Computed values

Within HSE06, tetragonal Ti4NiAl (I422, #97) is found to have a density of electronic states g(E) within roughly 0.2 eV on either side of the Fermi level of 0.846 states/eV per atom.
Ag2CdSiS4 (Pmn21) was studied in r²SCAN, where its electron band mass equals 0.22 m_e.
tetragonal BaCu2SiS4 (I-42m, #121) was studied in LDA, where its electron band mass equals 0.24 m_e.
monoclinic BaGeAs2O8 (C2/m, #12) was studied in HSE06 (remark: without LO-TO splitting), where its highest optical phonon frequency at Γ equals 962 cm-1.